Computed values

According to DFT-r2SCAN, an interstitial O$_{2}$ molecule in a-InGaZnO of composition In:Ga:Zn = 3:1:1 (void-edge site that at charge 0 holds triplet O$_{2}$ bound end-on to In, O–In = 2.59 Å, distal O not bonded to a metal) (remark: a learned potential made the glass; not checked against measurements, and a related check on crystals missed; one site in one model; includes a lasting rearrangement of the glass; in a larger cell the conduction band may take its electrons) has a charge-state transition level (−/2−) under the CBM of 0.02 eV.

At the DFT-HSE06 level, a defect pair of a silicon monovacancy and substitutional boron on the silicon site in zinc-blende Si$_{0.5}$Ge$_{0.5}$ (an ordered alloy, charge 0, spin 1/2, about Cs symmetry, nucleus: Ge with 3 Si at 2.41 to 2.46 Å, 3.7 Å from the atom with the most spin, mean of 2 alike) (remark: rough, as it's sensitive to the k-mesh; the isotropic part lacks core polarization) shows a germanium-73 hyperfine tensor eigenvalue closest to zero of -32.0 MHz, a ⁷³Ge A-tensor principal component (second largest in magnitude) of -32.8 MHz and a ⁷³Ge principal hyperfine coupling constant (largest in magnitude) of -40.7 MHz.